## a free-standing (101) film of 8 cation layers cut from polar orthorhombic (Pca21) Hf0.5Zr0.5O2, polar axis c, Hf and Zr in alternate planes, with 1 HF taken up on each face per 37 Å² cell
r²SCAN+rVV10 results
remark: not checked against measurements
bulk energy of the parent phase with respect to monoclinic P21/c bulk: 38.7 meV per cation